DFT results

- amorphous InGaZnO4 of low density (5.24 g/cm³), Zn atom (bonded to 3 O; 3.05 Å from the defect) at an O vacancy (charge +2; the missing O was bonded to 1 Ga and 2 Zn; nearest metals Zn at 2.1 Å, Zn at 3.1 Å, Zn at 3.3 Å, Zn at 3.4 Å and In at 3.4 Å): r2SCAN (remark: not checked against measurements; a learned potential made the glass; includes a lasting rearrangement of the glass; without the cell's charged background, about 0.2 eV higher per unit of positive charge; with the core hole its sign may differ) Zn 1s binding energy shift without final-state effects, relative to the Zn average in the defect-free film 1.41 eV, initial-state ΔBE(Zn 1s) vs. the same atom without the defect 0.76 eV